r²SCAN gives zirconium substituting for tantalum in Mo3Nb2Ta (Cmm2) (1/4 substitution) a density of states within about 0.4 eV of the Fermi energy of 0.752 states/eV per atom.

r²SCAN predicts that a neutral palladium-site vacancy in PdPt6Ru (P4/mmm) (32-atom simulation cell) has a density of states within about 0.4 eV of the Fermi energy of 1.371 states/eV per atom.

HSE06 predicts that the Pt2LaSrP2 (11-20) surface (P-3m1) (4.1 Å slab) (remark: doubtful) has a density of states within about 0.2 eV of the Fermi energy of 0.293 states/eV per atom.

PBEsol predicts that In2Ti6Se (Fm-3m) has a calculated energy band gap of 0.15 eV.

TM predicts that platinum substituting for copper in delafossite CuScO2 (R-3m) (1/7 substitution) (remark: doubtful: it includes the strain energy of another functional's geometry) has an energy of substitution of 1.17 eV.

HSE06 predicts that the (110) surface of AgAuPdSn (F-43m) (13.8 Å film) has a calculated energy band gap of 0.00 eV.

r²SCAN predicts that the (101) surface of Lu2Cu2In (P4/mbm) (9.8 Å film) (remark: doubtful) has a density of states within about 0.2 eV of the Fermi energy of 0.655 states/eV per atom.

HSE06 predicts that a neutral zinc-site vacancy in Zn2Ag3La (P6/mmm) (36-atom simulation cell) has a density of states within about 0.4 eV of the Fermi energy of 0.491 states/eV per atom.